DFT results

At the GGA-PBEsol level, monoclinic ordered Ge₀.₅Si₀.₅O₂ (space group C2, monoclinic) shows a mean electron effective mass of 0.59 m_e.